rev-vdW-DF2 predicts that a two-dimensional crystal of AlCr₃O₄Cl₄ (Amm2) (2 ML) (remark: doubtful) has an electron affinity χ of 5.0 eV.

HSE06@PBE gives InAgS₂(112̄0) (R3̄m) (film 7.6 angstroms in thickness) an electron affinity χ of 3.6 eV.

HSE06 gives a two-dimensional crystal of TiHf₃S₈ (P3̄m1) (2 ML) an electron affinity χ of 5.3 eV.

WC gives baddeleyite-type TaNO(010) (film 10.1 angstroms in thickness) an electron affinity χ of 2.5 eV.

PBEsol gives the (110) surface of Ge3Si (C2/m) (3.8 Å film, hydrogen-capped) an electron affinity χ of 2.8 eV.

PBE predicts that alpha-cristobalite SiO₂(001) (film 12.4 angstroms in thickness) has an electron affinity χ of 4.4 eV. In experiments on SiO2 (amorphous), the electron affinity is 0.9 eV (298 K).

HSE06 predicts that a sheet of HfSeTe (remark: doubtful) has an electron affinity χ of 4.7 eV.

WC gives Sn₂CdTe₃(101̄0) (P3̄m1) (film 11.6 angstroms in thickness) an electron affinity χ of 4.4 eV.

LDA gives the (11-20) surface of AlGa2As3 (P3m1) (10.0 Å film) an electron affinity χ of 4.3 eV.

PBEsol gives In₅P₄Sb(112̄0) (R3m) (film 6.4 angstroms in thickness) an electron affinity χ of 4.6 eV.

PBEsol predicts that hexagonal Gd₂O₃(0001) (film 17.5 angstroms in thickness) has an electron affinity χ of 2.8 eV. Measurements on Gd2O3 (Ia-3) find an electron affinity of 2.5 eV.

r2SCAN predicts that corundum-type In₂O₃(0001) (film 14.6 angstroms in thickness) has an electron affinity χ of 4.8 eV. Measurements on In2O3 (Ia-3) find an electron affinity of 4.45 eV.

PBEsol gives ScInO₃(001) (C2/m) (film 6.6 angstroms in thickness) an electron affinity χ of 3.8 eV.

PBE0@PBE gives SnHfS₄(010) (Pc) (film 12.6 angstroms in thickness) an electron affinity χ of 4.9 eV.

HSE06 predicts that SiSn(001) (Pmma) (18.1 Å layer with hydrogen surface passivation) has an electron affinity χ of 3.8 eV.

PBEsol gives a sheet of Pb3SnI8 an electron affinity χ of 3.9 eV.